We ran PBE0 on K2RbBi (Fm-3m) and found that its theoretical E_gap is 1.4 eV.

When Cd2Sn3O8 (C2/m) is calculated with r²SCAN, the a-axis length is 10.94 Å, the unit-cell edge length b is 6.327 Å, the lattice parameter c is 5.387 Å, the crystal density is 6.620 g/cm³, the ⟨dNN⟩ is 2.087 Å and the conventional-cell β is 107.5 deg.

When ordered Hf0.5Ti0.5GeSi (C2) is calculated with GGA-PBEsol, the V/N is 16 Å^3/atom.

We ran r²SCAN on the (010) surface of NiAuSn8 (C222) (11.6 Å thick) and found that its electron work function is 4.2 eV.